Calculated properties

| Compound | Symmetry | Method | Re(ε) at 633 nm | Imaginary dielectric function ε_2(633 nm) |
|---|---|---|---|---|
| Y3Rh3Zn | Cmcm, No. 63 | r2SCAN meta-GGA | -1.1 | 20 |
| Zr4Ru5Al | P4/mmm, No. 123 | r2SCAN meta-GGA | 9.3 | 20 |